Calculated properties

According to PBEsol (partly with r²SCAN force constants) + T-matrix and Boltzmann transport, B in an interstitial position (B_i) in IGZO (R3m) (orientationally averaged, ordered configuration, +3 charge state, without scattering by free carriers) (remark: the same calculation in r2SCAN missed its lab check on dopants that give free carriers; the defect's scattering is probably a little low; the real, disordered material conducts heat much less well) has a defect concentration for a 10% reduction in lattice thermal conductivity at 300 K of 8.1e+18 per cm³ and a defect concentration for a 50% reduction in lattice thermal conductivity at 300 K of 1.5e+20 per cm³. At the HSE06 (partly with r²SCAN force constants) + T-matrix and Boltzmann transport level, a substitutional Ru impurity at the In site (RuIn) in cubic diindium trioxide (S6 In site, charge state +2, 3 unpaired electrons, phonon scattering by free carriers neglected) (remark: the same calculation in r2SCAN missed its lab check on dopants that give free carriers; the defect's scattering is probably a little low; leaves out scattering by the defect's spin or reorientation; the change in the bonds probably reaches beyond the atoms calculated) shows a defect concentration for a 10% reduction in lattice thermal conductivity at 300 K of 1.4e+20 per cm³. At the r²SCAN + T-matrix and Boltzmann transport level, Sb on Se's site in zinc-blende ZnSe (F-43m) (charge -1, no free-carrier scattering) (remark: this method missed its lab check on dopants that give free carriers; the defect's scattering is probably a little low; the change in the bonds probably reaches beyond the atoms calculated) shows a defect concentration for a 10% reduction in lattice thermal conductivity at 300 K of 6.2e+19 per cm³. At the r²SCAN + T-matrix and Boltzmann transport level, a substitutional Ba impurity at the In site (BaIn) in cubic indium monophosphide (F-43m) (charge state -1, free-carrier scattering neglected) (remark: this method missed its lab check on dopants that give free carriers; the defect's scattering is probably a little low; rough, as an atom is too loosely held to be harmonic; its structure depends on the supercell's size) shows a defect concentration for a 10% reduction in lattice thermal conductivity at 300 K of 1.6e+18 per cm³ and a defect concentration for a 50% reduction in lattice thermal conductivity at 300 K of 2.4e+19 per cm³. At the HSE06 (partly with r²SCAN force constants) + T-matrix and Boltzmann transport level, a substitutional Mo impurity at the In site (MoIn) in wurtzite indium mononitride (P6_3mc) (+3 charge state, excluding phonon scattering by free carriers, isotropic average) (remark: the same calculation in r2SCAN missed its lab check on dopants that give free carriers; the defect's scattering is probably a little low; the change in the bonds probably reaches beyond the atoms calculated; from a small supercell, whose images affect the defect strongly) shows a defect concentration for a 10% reduction in lattice thermal conductivity at 300 K of 3.6e+18 per cm³ and a defect concentration for a 50% reduction in lattice thermal conductivity at 300 K of 6.2e+19 per cm³. According to r²SCAN + T-matrix and Boltzmann transport, a substitutional Cr impurity at the Al site (CrAl) in sapphire (aluminum(III) oxide) (q = -1, S = 4/2, without phonon–carrier scattering, orientational average) (remark: this method missed its lab check on dopants that give free carriers; the defect's scattering is probably a little low; leaves out scattering by the defect's spin or reorientation) has a defect concentration for a 10% reduction in lattice thermal conductivity at 300 K of 2.5e+19 per cm³ and a defect concentration for a 50% reduction in lattice thermal conductivity at 300 K of 3.6e+20 per cm³.